crystal; space group; theory; remark; enthalpy of mixing ΔH_mix from the I4/mmm end members WCr2 and WMo2 [meV per atom]
orthorhombic WCrMo; Fmm2; revTPSS; doubtful: it includes the strain energy of another functional's geometry; 39.44